crystal  symmetry  case  functional  isotropic ¹⁷O hyperfine coupling a [MHz]  axial ¹⁷O hyperfine coupling b (A∥ = a + 2b) [MHz]  quadrupole coupling eQVzz/h of ¹⁷O [MHz]  field-gradient asymmetry η  net spin on the atom (in its Voronoi cell) [electrons]  net s spin on the atom (in its PAW sphere) [electrons]
α-quartz SiO2  P3221  interstitial Ag, charge +2, spin 1/2, about C2 symmetry, nucleus: O with 2 Si at 1.63 to 1.66 Å and 1 Ag at 2.50 Å, 2.5 Å from the atom with the most spin, mean of 2 alike  DFT-HSE06  -14.7  -4.69  -4.99  0.83  0.024  0.002